DFT results

Compound	Space group	Case	Method	Remark	Result	experiment
Zn2CuAu	#59	-0.8% biaxial strain in the (001) plane	r2SCAN	without LO-TO splitting	maximum zone-center phonon frequency (no LO-TO splitting) 206 1/cm	-
AlB2N3	Cm	at 4.5 GPa	GLLB-SC	-	calculated band gap 4.5 eV	-
ordered HgSnAs0.5Sb1.5	#5	-	r2SCAN	-	heat of formation 0.0 eV per atom	-
C11H12FAtN4O3	#1	-	r2SCAN+D3(BJ)	doubtful: the cell isn't fully relaxed	cell volume per atom 10 Å^3/atom	-
AlInS3	#161	+2% biaxial strain in the (0001) plane	WC	-	cell volume per atom 20 Å^3/atom	-
C10H4N4S4	#14	at 2 GPa	rVV10	doubtful	hole effective mass (harmonic mean over directions) 0.958 mₑ	-
Ti3Se4	C2/m	+1.5% uniaxial strain along [001], other dimensions held	PBEsol+DMFT	-	largest paramagnetic-state d-shell local moment at long times 0.490 Bohr magnetons; largest instantaneous d-shell magnetic moment 1.598 Bohr magnetons; quasi-particle mass in units of the bare band mass 1.391	-
NiAs-type BaO	P63/mmc	-	HSE06	-	calculated minimum direct band gap 3.868 eV; 50th-percentile optical transition energy 9.540 eV	BaO (NaCl type, Fm-3m): smallest direct gap 3.98 eV (single crystal, 2 K, direct gap at X point)